DFT results

- a free-standing (112) film of 8 cation layers cut from tetragonal (P42/nmc) HfO2, indexed on a 3.6 × 3.6 × 5.2 Å cell, with 4 H2O taken up on each face per 36 Å² cell: r2SCAN+rVV10 (remark: not checked against measurements; it may have no barrier to the lower form; only metastable) average bond length of surface H2O bonded to 1 metal atom 2.37 Å, average Bader charge of surface H2O bonded to 1 cation -0.02 e